* Cd2Zn2STe2Se (Pm): LDA (remark: doubtful: it includes the strain energy of another functional's geometry) energy of mixing from Cd2Zn2STe3 and Cd2Zn2SSe3 in the Amm2 structure 14.34 meV/atom